DFT results

Q: What does DFT (PBEsol) give for VTaNbC3 (space group No. 99)?
A: The DOS within ~0.4 eV of E_F is 0.450 states/eV per atom, the G_VRH is 213.2 GPa, the E_VRH is 524.2 GPa, the elastic constant C11 is 601.7 GPa, the elastic constant C12 is 239.2 GPa and the elastic constant C13 is 136.4 GPa.

Q: What does r2SCAN meta-GGA give for Mo2InGaO8 (space group No. 44)?
A: The DOS within ~0.4 eV of E_F is 0.238 states/eV per atom, the spin polarization ratio near the Fermi energy is 79.15 % and the largest atomic spin magnetic moment is 0.896 μB.

Q: What does TPSS give for AgGeSb (space group No. 198) (remark: doubtful)?
A: The DOS within ~0.4 eV of E_F is 0.519 states/eV per atom.

Task: estimate the N12 result for Zr2O (space group Pnnm).
Answer: DOS within ~0.4 eV of E_F 0.510 states/eV per atom

Q: What does r2SCAN+rVV10 give for Hf3Rh6Zn2Ga (space group Immm) (at 15 GPa)?
A: The DOS within ~0.4 eV of E_F is 0.387 states/eV per atom.

Task: estimate the rev-vdW-DF2 result for K2PbBi2 (space group No. 72).
Answer: DOS within ~0.4 eV of E_F 0.646 states/eV per atom and frequency of the highest optical mode at Γ in the computed cell 124.0 cm^-1

Task: estimate the DFT (PBEsol) result for HfTiNiW3 (space group No. 160).
Answer: DOS within ~0.4 eV of E_F 1.055 states/eV per atom, G_VRH 77.91 GPa, E_VRH 208.9 GPa, frequency of the highest optical mode at Γ in the computed cell 308.1 cm^-1, excess enthalpy over a mechanical mixture of F-43m HfTiNi4 and F-43m HfTiW4 115.7 meV atom⁻¹ and VRH Poisson's ratio 0.341

Task: estimate the HSE06 hybrid DFT result for InSb (indium antimonide) (space group No. 63) (+3.6% biaxial strain in the (010) plane).
Answer: DOS within ~0.4 eV of E_F 0.349 states/eV per atom, E(ε) − E(0) 13.16 meV atom⁻¹ and mean in-plane stress σ_∥ (positive = tensile) 1.991 GPa

Task: estimate the vdW-DF-cx result for PbSi5C4Ge2 (space group No. 156).
Answer: DOS within ~0.4 eV of E_F 0.160 states/eV per atom

Q: What does DFT (PBEsol) give for Hf3TiGa4Sb4 (space group I4mm)?
A: The DOS within ~0.4 eV of E_F is 0.718 states/eV per atom, the G_VRH is 45.61 GPa, the E_VRH is 118.7 GPa, the frequency of the highest optical mode at Γ in the computed cell is 219.8 cm^-1, the excess enthalpy over a mechanical mixture of P4/nmm TiGaSb and P4/nmm HfGaSb is 7.691 meV atom⁻¹ and the VRH Poisson's ratio is 0.301.

Task: estimate the SG4 result for Ba5CaSr3Mg3 (space group No. 35).
Answer: DOS within ~0.4 eV of E_F 1.232 states/eV per atom and excess enthalpy over a mechanical mixture of P4/mmm Ba2SrMg and P4/mmm Ca2SrMg 4.117 meV atom⁻¹

Q: What does r2SCAN meta-GGA give for FeCoSnSi3 (space group No. 5)?
A: The DOS within ~0.4 eV of E_F is 0.578 states/eV per atom, the frequency of the highest optical mode at Γ in the computed cell is 366.7 cm^-1 and the excess enthalpy over a mechanical mixture of I422 FeCoSn4 and I422 FeCoSi4 is 154.6 meV atom⁻¹.

Q: What does PBEsol+SOC give for WTiMo2Te8 (space group Pmm2)?
A: The DOS within ~0.4 eV of E_F is 0.490 states/eV per atom.

Task: estimate the HSE03 result for ZrTa2Rh9 (space group P-3m1) (-2% uniaxial strain along [11-20]).
Answer: DOS within ~0.4 eV of E_F 0.451 states/eV per atom, E(ε) − E(0) 8.141 meV atom⁻¹ and uniaxial tensile stress (negative in compression) -9.229 GPa

Task: estimate the HSE06 hybrid DFT result for La3YSc2Se3S3 (space group No. 8).
Answer: DOS within ~0.4 eV of E_F 0.360 states/eV per atom

Task: estimate the rev-vdW-DF2 result for NbSe2 (space group C2/m).
Answer: DOS within ~0.4 eV of E_F 0.557 states/eV per atom